Calculated properties

DFT (PBEsol) predicts that Al₄AsInP₄ (Imm2) has a cell volume per atom of 21.8 Å^3/atom.
r2SCAN meta-GGA gives CdHg₂S₅Zn₂ (R3m) a cell volume per atom of 23.2 Å^3/atom.